According to HSE06 on r2SCAN geometries, an O atom (bonded to 1 In, 1 Ga and 2 Zn; 3.78 Å from the defect) at an O vacancy holding one H (charge -1; as H on metal; the missing O was bonded to 1 In, 1 Ga and 2 Zn; nearest metals Ga at 1.7 Å, Zn at 1.9 Å, In at 2.4 Å, Zn at 2.5 Å and Ga at 3.5 Å) in a-InGaZnO4 cooled at a rate of 3 × 10¹² K/s (remark: such values missed their lab check; a learned potential made the glass; it may ionize in a larger cell; metals trap two of the electrons, and in HSE06 such forms are almost never as stable as charge +1) has a C_Q (e²qQ/h) of ¹⁷O of 2.52 MHz.